We ran r2SCAN+U on VMgO2 (C2/m, no. 12) and found that its shear modulus of elasticity is 120 GPa and its Young's modulus E is 293 GPa.
When Ni5CuSbSe2 (I-4m2) is calculated with DFT-r2SCAN, the shear modulus of elasticity is 31 GPa and the Young's modulus E is 85 GPa.
We ran DFT-r2SCAN on SnMnIr2 (I-4m2, no. 119) and found that its shear modulus of elasticity is 57 GPa and its Young's modulus E is 155 GPa.
When Be32V2Ta7Mg2C26 (P4/mmm, no. 123) is calculated with DFT-r2SCAN, the shear modulus of elasticity is 207 GPa and the Young's modulus E is 471 GPa.
When MnS (P63/mmc) is calculated with r2SCAN+rVV10, the shear modulus of elasticity is 43 GPa and the Young's modulus E is 110 GPa.
When Nb2FeNiLaCa2SrO12 (Cc, no. 9) is calculated with DFT-r2SCAN, the shear modulus of elasticity is 80 GPa and the Young's modulus E is 204 GPa.
We ran DFT-r2SCAN on MnCrV4Nb2SiB4 (P4/mcc, no. 124) and found that its shear modulus of elasticity is 187 GPa and its Young's modulus E is 444 GPa.
We ran DFT-r2SCAN on Cr2Mn3H5 (P-3m1) and found that its shear modulus of elasticity is 91 GPa and its Young's modulus E is 198 GPa.